1. Ti5Si3 (P63/mcm), Mo on Si's site: r2SCAN (remark: not checked against measurements) Mo impurity formation energy, referenced to bulk Mo and bulk Si 3.20 eV
2. isolated P⁰–Au⁰ atom pair, lowest-energy state found, zero impact parameter, as a function of c.m. collision energy: scalar-relativistic r²SCAN (remark: not checked against measurements) r_min(E = 1 eV) 1.713 Å, r_min(E = 3 eV) 1.645 Å, r_min(E = 10 eV) 1.498 Å, r_min(E = 30 eV) 1.301 Å, r_min(E = 100 eV) 1.054 Å, r_min(E = 300 eV) 0.828 Å
3. bilayer of α-In2Se3-type Ga2S3 (fourfold side down) in AbBcA BaAcB stacking, atomic planes listed from the bottom, A/B/C for anions and a/b/c for cations: HSE06 on r²SCAN+rVV10 geometries (remark: not checked against measurements) computed band gap 1.12 eV
4. H-covered Si(001)-2×1, reaction BCl3(g) + H* → BCl2* + HCl(g) (exchange with a surface group; the two bonds swap partners) at a surface Ge atom next to Ge, 2.36 nm² cell: rev-vdW-DF2//r²SCAN+rVV10 (remark: not checked against measurements) energy of adsorption before reaction, with negative values for bound states -0.25 eV, overall reaction energy, from separated reactants to separated products 0.48 eV, E(adsorbed products) − E(separated reactants), before desorption 0.35 eV, energy of desorption of the gaseous product 0.13 eV
5. interstitial Rh atom in fluorinated silicate glass (SiOF) containing 7% F, charge state +1, averaged over the lowest-energy site in each cell: r2SCAN (remark: the glass is a bond-switching model) QB(Rh) 0.76 e, net magnetic moment (spin) 2 μ_B
6. 3C-SiC (F-43m), substitutional Se on the C site, charge state +1, 1 unpaired electron, free-carrier scattering neglected: PBEsol (partly with r²SCAN force constants) + T-matrix and Boltzmann transport (remark: the same calculation in r2SCAN missed its lab check on dopants that give free carriers; the defect's scattering is probably a little low; leaves out scattering by the defect's spin or reorientation; may not be converged in the phonon mesh) defect density threshold for 10% suppression of κph at T = 300 K 2.1e+18 cm⁻³, defect density threshold for 50% suppression of κph at T = 300 K 5.4e+19 cm⁻³
7. a-InGaZnO (In:Ga:Zn = 10:1:1), O atom (neighbours In at 2.09 Å (which has 5 O), In at 2.16 Å (6 O), In at 2.19 Å (6 O), In at 2.38 Å (5 O)), pristine structure from quench run 4, 1 eV line broadening, absolute energy scale set by the measured peak of ZnO: LAK with a full core hole on r²SCAN geometries (remark: such values missed their lab check; a learned potential made the glass) O K-edge onset energy (σ = 0.25 Mb) 531.84 eV, centre of gravity of the oxygen K-edge X-ray absorption spectrum over 528–548 eV 538.07 eV, oxygen K-edge absorption peak energy (1st of 2 peaks) 533.5 eV, absorption peak position E_peak at the O K edge (peak 2 of 2) 539.1 eV
8. amorphous phase of InGaZnO4 (270 K/ps quench), O atom (bonded to 2 In, 1 Ga and 1 Zn; to 2 In and 1 Ga without the defect; 3.14 Å from the defect) at an O vacancy (charge +2; the missing O was bonded to 1 Ga and 2 Zn; nearest metals Ga at 2.0 Å, Ga at 3.0 Å, Zn at 3.0 Å, Zn at 3.0 Å and Ga at 3.1 Å): r2SCAN (remark: not checked against measurements; a learned potential made the glass; includes a lasting rearrangement of the glass; without the cell's charged background, about 0.2 eV higher per unit of positive charge; with the core hole its sign may differ) ΔEB(O 1s, initial state) with respect to the pristine-film O average 0.47 eV, O 1s binding energy shift in the initial-state approximation, relative to the same atom without the defect 0.21 eV
9. OH-terminated amorphous HfO2 (6.7 OH nm⁻²), reaction O-H* + Hf(NEtMe)4 → O-Hf(NEtMe)3* + HNEtMe (Hf(NEtMe)4 = tetrakis(ethylmethylamido)hafnium) at a full inhibitor layer of acetylacetone (enol) (bound by Hacac + OH* → C5H7O2* + H2O; 3.3 per nm²), less one molecule per cell,, in-plane cell area 1.19 nm², pressure of the gas 10 Pa: transition-state theory on ωB97M-V//r²SCAN+rVV10 (remark: not checked against measurements; crowded by its periodic images; one patch of a glass that a learned potential made; with estimated vibrations) log10 of the site-normalised net rate (s⁻¹) at 150 °C, parallel reactions not considered -14.4, log10 of the site-normalised net rate (s⁻¹) at 250 °C, parallel reactions not considered -13.1, log10 of the site-normalised net rate (s⁻¹) at 350 °C, parallel reactions not considered -12.4
10. reaction Ti(N(CH3)2)Cp(NH)* → Ti(N(CH3)2)(Cp)* + NH* on N/Ti-terminated TiN(100): r²SCAN+rVV10//rev-vdW-DF2 (remark: the same calculation in rev-vdW-DF2 missed its lab check) activation energy from the adsorbed reactant 2.40 eV
11. gas-phase dissociative ionization e⁻ + Ta(NtBu) → Ta⁺ + NtBu + 2 e⁻: B2GP-PLYP-D3(BJ)//ωB97X-D3(BJ) (remark: not checked against measurements; an atom's spin-orbit lowering may be too small) thermodynamic threshold energy at 0 K 13.65 eV
12. vacuum-separated ZrO2 (101) slab containing 8 cation planes and constructed from the non-centrosymmetric orthorhombic structure (space group Pca2_1), ε_biaxial = +3%, bare slab, polar axis ∥ [001]: r²SCAN on r²SCAN+rVV10 geometries (remark: not checked against measurements; it may have no barrier to the lower form; only metastable) vacuum-level shift on going from the negatively to the positively polarised face -0.90 eV
13. gaseous SiHBrI, name: bromoiodosilyl radical: ωB97M-V//ωB97X-D3(BJ) Si 3p character of the excess-electron orbital in the relaxed anion 38 %, Si 3s character of the excess-electron orbital in the relaxed anion 22 %, I 5p character of the excess-electron orbital in the relaxed anion 19 %, Br 4p character of the excess-electron orbital in the relaxed anion 12 %, H 1s character of the excess-electron orbital in the relaxed anion 6 %, root-mean-square (RMS) radius of the orbital occupied by the extra electron in the geometry-optimized anion 2.1 Å
14. W(110) (clean surface), ordered monolayer of the alkyne C20H38 (R-C≡CH → RCC* + ½ H2, R = octadecyl), packing density 3.54 molecules/nm², 1 per supercell: optB88-vdW on rev-vdW-DF2 geometries (remark: not checked against measurements; noisy by about 0.05 eV) substrate work function before coating 5.05 eV
15. (100)-oriented Si slab with a 2×1 reconstruction and every dimer atom singly terminated by Br, one impact of a neutral 50 eV Ar atom, incident along the normal, aimed at a point 0.1 Å from the highest atom, which is Br, on a line that passes 0.10 Å from Br 2.1 Å above the top and 0.70 Å from Si at the top, slab at 0 K, depths below the host's highest atom, negative above it: r²SCAN molecular dynamics (remark: one trajectory, not a mean) kinetic energy of the projectile at t = 43.5 fs 8.24 eV
16. La/Ga co-doped SrTiO3 perovskite (2 La replacing Sr and 2 Ga replacing Ti per 8 f.u.), one quasi-random cell, stress-free, space group Amm2, pseudocubic axes a ≤ b ≤ c: PBEsol on r²SCAN+rVV10 geometries (remark: this method missed its lab check; its symmetry isn't settled) optical relative permittivity parallel to a 5.83, ε∞ (E ∥ b) 5.80, high-frequency relative permittivity parallel to the c axis 5.80
17. α-cristobalite SiO2(101) with 4.9 single silanols per nm², reaction O-H* + SiH3(NiPr2) → O-SiH2(NiPr2)* + H2 (first ligand exchange), 1.63 nm² cell: transition-state theory on rev-vdW-DF2//r²SCAN+rVV10 (remark: r2SCAN+rVV10 missed its lab check on barriers) log10 of the rate constant (s⁻¹) for reaction from the adsorbed state at 100 °C -7.3, log10 of the rate constant (s⁻¹) for reaction from the adsorbed state at 200 °C -3.3, log10 of the rate constant (s⁻¹) for reaction from the adsorbed state at 300 °C -0.6, log10 of the rate constant (s⁻¹) for reaction from the adsorbed state at 400 °C 1.2
18. normal spinel Al2MgO4, substitutional Ba on the Mg site: r²SCAN with HSE06 band edges + a polaron self-interaction correction zero-phonon line for electron capture in charge state +1 5.61 eV, relaxation energy for electron capture in charge state +1 1.07 eV, average phonon energy ⟨ħω⟩ for electron trapping at a defect of charge +1 80 meV, Huang–Rhys factor (lower bound) for electron capture in the +1 charge state 13.5, classical activation energy for non-radiative electron capture by a centre of charge +1 4.81 eV, full width at half maximum of the emission band at 300 K for electron capture at charge +1 0.72 eV
19. α-Al2O3 (R-3c), Br on O's site, net spin 1 μB at charge 0 and 0 μB at charge -1: HISS (remark: one charge is never the lowest (negative U); such values missed their lab check) Franck–Condon relaxation energy in charge state 0 after a vertical transition from charge state -1 2.05 eV, Huang–Rhys factor on the q = 0 potential energy surface, starting from the q = -1 structure 35, effective harmonic phonon energy of the q = 0 potential energy curve in the 0/-1 configuration coordinate diagram 53 meV, Franck–Condon relaxation energy in charge state -1 after a vertical transition from charge state 0 1.86 eV, Huang–Rhys factor on the q = -1 potential energy surface, starting from the q = 0 structure 29, effective harmonic phonon energy of the q = -1 potential energy curve in the 0/-1 configuration coordinate diagram 58 meV
20. Ru(0001) with a quarter monolayer of atomic oxygen adsorbed at hcp hollows in a (2×2) arrangement, surface Ru atom (bonded to 9 Ru, and to I of the adsorbate; 1.2 Å below the adsorbate-free surface's top heavy atom; one of 3 alike) beside reacted SiH2I2 (split into HISi (on O and Ru), H (on Ru) and I (on Ru)), coverage = 0.99/nm2: PBEsol ΔSCF on r²SCAN+rVV10 geometries (remark: its lab check passed, but had no case like this; other products may be lower) BE(Ru 3d5/2) relative to the Fermi edge with single-line experimental calibration 279.71 eV, Ru 3d5/2 CLS relative to the substrate component -0.28 eV
21. tetragonal ZrO2 (P42/nmc) with cation sites 3.12% occupied by Si and O sites 3.12% vacant, uncompensated, zero external stress, random alloy modelled by one Zr31SiO62 SQS: PBEsol (remark: not checked against measurements) average high-frequency dielectric constant ε∞ 6.03
22. the gas-phase reaction Ir(acac)3 + HF → IrF(acac)2 + Hacac, acac: acetylacetonato: ωB97M(2)//PBE0-D3(BJ) (remark: not checked against measurements) enthalpy change of the reaction at 298 K 192.8 kJ mol⁻¹
23. gas-phase ion-pair formation e⁻ + CuCp(PH3) → CuCp⁻ + PH3⁺ + e⁻: PBE0-D3(BJ)//ωB97X-D3(BJ) (remark: not checked against measurements; a structure keeps a stray imaginary mode) thermodynamic threshold energy at 0 K 10.68 eV
24. gallium zinc oxide (amorphous, 5 Ga per 1 Zn), O atom (bonded to 3 Ga; 2.78 Å from the defect) at an O vacancy holding one H (charge -1; as H on metal; the missing O was bonded to 3 Ga; nearest metals Ga at 1.5 Å, Ga at 1.7 Å, Ga at 1.9 Å, Ga at 3.3 Å and Ga at 3.5 Å): LAK on r²SCAN geometries (remark: such values missed their lab check; a learned potential made the glass; metals trap two of the electrons, and in HSE06 such forms are almost never as stable as charge +1) ¹⁷O QCC (C_Q) 4.56 MHz